DFT results

Ti4B2C2O (P-6m2) / r2SCAN / resistivity at 300 K: 25.1 μΩ cm
AlBe4Fe (F-43m) / r2SCAN / resistivity at 300 K: 22.6 μΩ cm